Calculated properties

Crystal & Case & Method & Remark & q_Bader(attacked Ta) [e] & Leaving O Bader charge [e] & q_Bader(attacking H of the molecule) [e] & Bader charge q(H) of the transferred atom [e] \\
\hline
non-crystalline Ta2O5 & reaction Ta-O + H2 → Ta-H + H-O of one molecule with one Ta-O bond, at one 1.98 Å bond picked for a low transition state and for a low product, with the attacked Ta bonded to 5 O, and the leaving O to 2 Ta at an angle of 105° to the bond, at the transition state & r2SCAN+rVV10 & a learned potential made the glass; other bonds change too; reducing the cations instead may be far more favourable; the attacked bond doesn't fully break & 2.92 & -1.25 & -0.48 & 0.51 \\